{"formula": "CaSnF6", "sg": "Fm-3m", "xc": "DFT-r2SCAN", "heat of formation [eV/atom]": -3.32}
{"formula": "Pt2YSrAs2", "sg": "#194", "xc": "DFT-r2SCAN", "ε_1 at 633 nm": -1.3, "imaginary permittivity ε″ at 633 nm": 10}